{"formula": "monoclinic IrRu (100) surface", "sg": "C2/m", "case": "17.5 Å thick film", "xc": "revPBE", "remark": "doubtful: it includes the strain energy of another functional's geometry", "surface formation energy [J m⁻²]": 2.28}